Simulation summary

When YRu2In2C (space group P4/mmm) is calculated with BLYP (remark: doubtful: it includes the strain energy of another functional's geometry), the ΔHf is -0.05 eV atom⁻¹.
When Bi2SbAsSe2Te4 (space group Pm) is calculated with PET-OMAD-S+D3(BJ) (machine-learned potential), the ΔHf is -0.20 eV atom⁻¹.
When ZrZn2Si (space group P4/mmm) is calculated with r²SCAN+D3(BJ)-ATM, the ΔHf is -0.43 eV atom⁻¹.
When CaAl3Ge (space group Cm) is calculated with LDA (remark: doubtful: it includes the strain energy of another functional's geometry), the ΔHf is -0.29 eV atom⁻¹.
When HfMgB4 (space group P6/mmm) ((1,1) superlattice) is calculated with AM05, the ΔHf is -0.58 eV atom⁻¹.
When CsLiZnO2 (space group P3m1) is calculated with LDA (remark: doubtful: it includes the strain energy of another functional's geometry), the ΔHf is -1.64 eV atom⁻¹.
When Cs2Rb2AuI2Br (space group Cmmm) is calculated with WC, the ΔHf is -1.48 eV atom⁻¹.
When CoNiGeSi3 (space group R3m) is calculated with vdW-DF-C09, the ΔHf is -0.38 eV atom⁻¹.